Calculations on InNbS2 (P-6m2, #187) (r2SCAN-optimized geometry) with r2SCAN + Boltzmann transport with a constant mean free path (remark: this method missed its lab check; the bands' parts of the mean Hall coefficient nearly cancel, so unequal scattering could change even its sign) yield a 295 K Hall concentration (unsigned, from the mean Hall coefficient) of 4.43 ×10²² cm⁻³ and a Hall mobility at 295 K normalized to a 1 nm mean free path of 0.543 cm2/V·s.

Calculations on a Ga atom (bonded to 4 O; 2.97 Å from the defect) at an O vacancy (charge 0; the missing O was bonded to 2 In and 1 Zn; nearest metals In at 1.8 Å, In at 1.9 Å, Zn at 2.0 Å, Ga at 3.0 Å and Zn at 3.4 Å) in InGaZnO4 (amorphous, quench rate = 3 K/ps) with r2SCAN (remark: not checked against measurements; a learned potential made the glass; with the core hole its sign may differ) yield a Ga 1s XPS binding energy shift (initial-state approximation) referenced to the mean of all Ga sites in the defect-free film of 0.51 eV and an initial-state Ga 1s core-level binding energy shift relative to the same atom in the defect-free structure of 0.29 eV.

With DD-PBE0, we obtain for amorphous indium gallium oxide (1:2 In:Ga) with one O replaced by F (parent site O, CN = 3: Ga (1.78 Å), In (2.05 Å), In (2.12 Å)) (remark: a learned potential made the glass; not checked against measurements; one site in one model) an energy change on filling the oxygen vacancy from ½F2 (charge 0 before and +1 after, Fermi level at the conduction band edge, negative if favourable) of -3.51 eV and an energy change on filling the oxygen vacancy from ½F2 (charge +2 before and +1 after, Fermi level at the conduction band edge, negative if favourable) of -5.93 eV.

With ωB97M-V/SMD//B3LYP-D4 with 12 explicit outer waters plus a DLPNO-CCSD(T) correction found without them, we obtain for the aqueous deprotonation reaction [Cu(NH2OH)(H2O)3]⁺ → [Cu(NH2OH)(OH)] + H⁺ + 2 H2O (ligand, in any protonation state: hydroxylamine) (remark: the same calculation in ωB97M-V/SMD missed its lab check; the method's mean absolute error on like measurements is 1.9 log units) a dissociation constant (pKa, 25 °C) of 5.7.

Calculations on a Si atom (in ISi; bonded to I, and to 3 Rh of the surface) of reacted SiI4 (split into ISi (on Rh) and 3 × I (on Rh)) on bare Rh(111) (coverage 1.01 per nm²) with PBEsol ΔSCF on r2SCAN+rVV10 geometries (remark: its lab check passed, but had no case like this; other products may be lower) yield a Si 2p3/2 BE (vs. E_F, one-point calibration to experiment) of 99.57 eV.

With rev-vdW-DF2, we obtain for BNB on the (0001) surface of ruthenium (remark: this method missed its lab check) a ΔE_f (vs. BH3(g), NH3(g), H2(g)) of -3.01 eV.

Calculations on the gas-phase dissociative electron attachment e⁻ + BMe(OEt) → BMe + OEt⁻ with ωB97M-V//ωB97X-D3(BJ) (remark: not checked against measurements) yield a thermochemical threshold at 0 K of 2.96 eV.

Calculations on Si_Ge at the ISF on the (111) plane in Ge (Fd-3m, #227) (net charge 0 e) with r2SCAN (VASP) yield a Bader charge on Si at the site closest to the fault plane of 0.3 e, a distance from Si on the site closest to the fault plane to its nearest Ge neighbor of 2.420 Å, a distance of the Si atom from its nominal position when occupying the site nearest the fault plane of 0.00 Å, a Bader charge of Si far from the fault of 0.3 e, a shortest nearest-neighbour distance d(Si–Ge) at a site remote from the fault of 2.419 Å and a distance of the Si atom from its ideal site in the bulk-like region far from the fault of 0.00 Å.

With transition-state theory on r2SCAN+rVV10 (no better than guessing on published processes), we obtain for the initial uptake of bis(tert-butylimido)bis(dimethylamido)molybdenum after the inhibitor acetic acid (100 Pa; a full layer wherever it stays) on bare TiN(100) versus amorphous SiO2 with 4.1 OH per nm² (precursor at 10 Pa) (remark: this method missed its lab check on sticking probabilities; first steps on ideal surfaces, not a film's selectivity; one patch of a glass that a learned potential made; the limits are for a further step that takes 1 s or no time; the slab has a lower form; this approach missed its lab check on selectivity; uptake on SiO2 is rough; uptake on TiN(100) is rough) a lower-bound estimate of the decadic logarithm of the uptake-rate ratio of TiN(100) to SiO2 at 150 °C of -43.7, a lower-bound estimate of the decadic logarithm of the uptake-rate ratio of TiN(100) to SiO2 at 250 °C of -35.6, a log10(r_TiN(100)/r_SiO2) upper bound (150 °C) of -39.4 and a log10(r_TiN(100)/r_SiO2) upper bound (250 °C) of -32.1.

Calculations on the decomposition of NH2* to NH* + H* over silicon-terminated tetragonal MoSi2(112) with preadsorbed nitrogen (9.7 atoms/nm²) (1.24 nm² of surface per periodic cell) with harmonic transition-state theory on optB88-vdW//rev-vdW-DF2 (remark: the same calculation in rev-vdW-DF2 missed its lab check on clean surfaces' barriers; the surface itself rearranges; the layer has a lower arrangement that the search missed; the barrier may be too high, as the path starts above the reactants' lowest state; may include a further rebuilding of the surface; the barrier may be too low, as DFT didn't follow the whole path) yield a base-10 logarithm of the forward reaction rate constant in s⁻¹ at 200 °C of -7.7, a base-10 logarithm of the forward reaction rate constant in s⁻¹ at 300 °C of -4.3 and a base-10 logarithm of the forward reaction rate constant in s⁻¹ at 400 °C of -1.8.

With rev-vdW-DF2//r2SCAN+rVV10, we obtain for the reaction MoCl4* + H2 → MoHCl3* + HCl on β-Si3N4(0001) with 6.0 OH and 6.0 NH per nm², carrying the product of O-H* + MoCl5 → O-MoCl4* + HCl (cell footprint 1.50 nm²) (remark: not checked against measurements; the precursor's own reaction is doubtful; the slab has a lower form) an activation barrier from the adsorbed state of 1.03 eV, a TS energy relative to separated reactants of 1.00 eV, an energy change of reaction from isolated reactants to adsorbed products of 0.67 eV, an E(separated products) − E(separated reactants) of 0.99 eV and a product desorption energy of 0.32 eV.

Calculations on the reaction CH3Br* → CH3* + Br* on Si-terminated Mo3Si(110) with rev-vdW-DF2 (remark: this method missed its lab check) yield a transition-state energy relative to the adsorbed reactant of 0.92 eV and an E_TS − E(gas-phase reactant) of 0.32 eV.

With RPBE, we obtain for a single Cu adatom on fcc Co(111) (remark: the same calculation in r2SCAN+rVV10 missed its lab check on metal adatoms) an atomic adsorption energy with respect to the isolated atom (negative means binding) of -2.553 eV.

With RPBE//rev-vdW-DF2, we obtain for the reaction tmeda* → CH3N(CH3)CH2CHN(CH3)CH3* + H* on Si-terminated CoSi2(111) (tmeda: tetramethylethylenediamine) a transition-state energy relative to the adsorbed reactant of 1.21 eV and an E_TS − E(gas-phase reactant) of 1.26 eV.

Calculations on the gas-phase reaction GaCl2(NHMe) → GaCl2 + NHMe with a collision-limit estimate on PBE0-D3(BJ) (remark: not checked against measurements) yield a log10(k∞,max/s⁻¹) at 200 °C of -16.1, a log10(k∞,max/s⁻¹) at 300 °C of -10.0 and a log10(k∞,max/s⁻¹) at 400 °C of -5.7.

With r2SCAN+rVV10 on rev-vdW-DF2 geometries, we obtain for an ordered monolayer of the alkyne C20H38 (R-C≡CH → RCC* + ½ H2, R = octadecyl) on clean molybdenum (110) surface (coverage 4.09 molecules nm⁻², 2 per surface cell) (remark: this kind of calculation missed its lab check; such changes were mostly too negative) a ΔWF upon coating of -0.93 eV.

With optB88-vdW//rev-vdW-DF2, we obtain for the surface reaction Ta(NH)I(ads) + H(ads) → Ta(NH)(ads) + HI(ads) on N-terminated ε-TaN(10-11) (remark: the same calculation in rev-vdW-DF2 missed its lab check; only an estimate, as no saddle converged; the top lies below the separated reactants or products) an activation energy relative to the separately adsorbed reactants of 2.26 eV.

With one-shot HSE06 on r2SCAN+rVV10 orbitals and geometries, we obtain for a free-standing (011) film of 8 cation layers cut from polar orthorhombic (Pca21) ZrO2 (polar axis c, at +3% biaxial strain, with 1 × (OH⁻ added on the positive face and H⁺ added on the negative face) per 40 Å² cell) (remark: not checked against measurements) a total energy of the uncleaved crystal at matching strain relative to that of undeformed monoclinic bulk (space group P21/c) of 125.2 meV per cation.

Calculations on P replacing Si paired with O replacing C in 4H-CSi (4H polytype, charge +2, spin 1/2, on the hexagonal site of C and the quasi-cubic site of Si, about Cs symmetry, nucleus: O with 3 Si at 1.84 Å, part of the defect, 2.62 Å from the atom with the most spin) with HSE06 yield a ¹⁷O A_iso of -92.9 MHz, a ¹⁷O anisotropic hfi parameter (A∥ − a)/2 of -9.86 MHz, a ¹⁷O NQCC of 6.22 MHz, a quadrupole asymmetry parameter of 0.06, a site spin magnetisation (Voronoi-cell integration) of 0.086 electrons and a site-projected net spin of s character (PAW sphere) of 0.010 electrons.

Calculations on the aq. reaction producing SiF3(ONH2) + SiH3(OH) from SiF3(OSiH3) + NH2OH (1 M undissociated species in pure water, implicit solvent only) with ωB97M-V/SMD//B3LYP-D4 (remark: checked against only a few measurements) yield a reaction free energy at 25 °C of 19.6 kJ/mol and an electronic reaction energy ΔE of 21.8 kJ/mol.

With r2SCAN+rVV10, we obtain for a short-circuited metal-ferroelectric-metal capacitor with (001)-oriented Pca21 HfO2 and RhAl(110) electrodes (ferroelectric thickness 8 cation layers, mismatch strain applied to CsCl-type RhAl, abrupt junctions, one domain, P referred to centrosymmetric cubic fluorite, layer 1 next to the electrode that P points away from) (remark: not checked against measurements) an average Bader charge of the cations in cation plane 7 of 2.65 e and an average Bader charge of the cations in cation plane 8 of 2.40 e.

Calculations on wurtzite AlN with Mg on 4.17% of the cation sites and Ge on 4.17% of the cation sites (stress-free, one quasi-random Al44Mg2Ge2N48 cell) with r2SCAN+rVV10 yield a volume/cation of 20.95 Å^3, a c-to-a ratio of 1.603 and a mean wurtzite internal parameter u of 0.3816.

With PBEsol, we obtain for anatase TiO2 co-doped with 1 Al and 1 P on Ti sites per 8 formula units (minimum-energy configuration among those examined, symmetry P1, at zero applied stress, ideal anatase axes ordered a ≤ b) (remark: not checked against measurements) an a of 3.651 Å, a unit-cell edge length b of 3.850 Å, a lattice parameter c of 9.633 Å, a V/Z of 33.85 Å^3 and a maximum deviation from 90° of the angles between lattice vectors of 1.0 deg.

With HSE06 ΔSCF, we obtain for a Ga atom (bonded to 3 N at 1.87 to 1.89 Å; 2.7 Å from the defect's centre; 1.1 Å into the GaN from the interface at the Ga face (0001) of GaN) at an N vacancy (charge +1; 1.5 Å into the amorphous Si3N4 from the interface at the Ga face (0001) of GaN) in a stack of Si3N4/GaN stack with interfaces on the polar GaN faces (remark: atoms' shifts narrowly missed their lab check; one small model of the interface; a bond of the stack has broken) a defect-induced shift in the Ga 2p binding energy of the same atom of 0.80 eV.